When WMoPt4 in P4/mmm is calculated with SCAN+rVV10 (remark: doubtful: it includes the strain energy of another functional's geometry), the formation energy is -0.41 eV atom⁻¹.

We ran AM05 on Pt2Ni3Si2 in C2/m (remark: doubtful: it includes the strain energy of another functional's geometry) and found that its formation energy is -0.61 eV atom⁻¹.

We ran WC on ZrTi2Pt3Si3 in P3m1 (remark: doubtful: it includes the strain energy of another functional's geometry) and found that its formation energy is -0.99 eV atom⁻¹.

When WNbVCrC3 in Pm is calculated with MACE-MPA-0 (machine-learned potential), the formation energy is -0.25 eV atom⁻¹.

When GdPd2SiGe in Cmcm is calculated with DFT (r2SCAN), the formation energy is -0.89 eV atom⁻¹.

We ran HSE06+D3(BJ) on TaMo2ReSe8 in Pmm2 and found that its formation energy is -0.67 eV atom⁻¹.

We ran PET-OMat-S (machine-learned potential) on ordered Ta0.75Nb0.25W in I4mm and found that its formation energy is -0.06 eV atom⁻¹.

We ran DFT (LDA) on MoRhCo2 in P3m1 (remark: doubtful: it includes the strain energy of another functional's geometry) and found that its formation energy is 0.13 eV atom⁻¹.

Experimentally, InSb (F-43m) has a formation enthalpy of -30.5 kJ/mol (298.15 K). When super-Cmcm indium monoantimonide is calculated with MACE-MPA-0 (machine-learned potential) (remark: doubtful: it relaxed to a cell whose proportions differ from the given one's by over 8%), the formation energy is -0.01 eV atom⁻¹.

We ran PET-OMat-S (machine-learned potential) on Pd2SnSe3 in P-3m1 and found that its formation energy is -0.38 eV atom⁻¹.

When MnAu2Ag6 in C2/m is calculated with hybrid DFT (HSE06) (remark: doubtful: it includes the strain energy of another functional's geometry), the formation energy is -0.08 eV atom⁻¹.

When Ca3La6BC2Sn3 in C2/m is calculated with MS-B86bl (remark: doubtful: it includes the strain energy of another functional's geometry), the formation energy is -0.42 eV atom⁻¹.